Calculated properties

[ωB97M-V//r²SCAN+rVV10] atomic H adsorbed on fluorinated monoclinic HfO2(-111), with 18.3 F per nm², θ = 0.76 nm⁻² (remark: not checked against measurements; the surface is metastable, as it has a lower form; a bond of the surface opens): adsorption energy (negative if bound) = -0.43 eV, adsorption energy with respect to 1/2 H2(g) = 1.92 eV